Task: estimate the ωB97M-V/SMD//B3LYP-D4 result for the reaction in water in which HF, acting with HCl, cleaves the Si–N bond of a Si(CH₃)(OH)₂-NHSiH₃ cluster used to model SiCN (3 further explicit waters, etchant at 1 mol/L, its parts already together, associative path) (remark: this method missed its lab check).
Answer: relative electronic energy of the pre-reactive complex (separated reactants set to zero) -77.2 kJ mol⁻¹, electronic energy of the first transition state (Si–F bond formation with hydrogen transfer) with respect to the isolated reactants -54.7 kJ mol⁻¹, electronic energy of the intermediate adduct with respect to the isolated reactants -100.5 kJ mol⁻¹, electronic energy of TS2 (Si-N bond cleavage) relative to the separated reactants -95.0 kJ mol⁻¹ and electronic energy of the product complex relative to the isolated reactants -150.3 kJ mol⁻¹

Task: estimate the ωB97M-V/SMD//B3LYP-D4 result for aqueous Si-Si bond oxidation with H₂O₂ as the oxidant in the SiF₃-Si(SiH₃)₂GeH₃ cluster used to model SiGe (3 further explicit waters, etchant at 1 mol/L, multistep oxidation) (remark: this method missed its lab check).
Answer: relative electronic energy of the pre-reactive complex (separated reactants set to zero) -30.6 kJ mol⁻¹, electronic energy of the first transition state (Si–O bond formation with hydrogen transfer) with respect to the isolated reactants -22.3 kJ mol⁻¹, electronic energy of the intermediate adduct with respect to the isolated reactants -33.5 kJ mol⁻¹, ΔE_TS2 vs. isolated reactants, Si-O formation + Si-Si scission + O-O scission + H transfer -0.2 kJ mol⁻¹ and electronic energy of the product complex relative to the isolated reactants -560.4 kJ mol⁻¹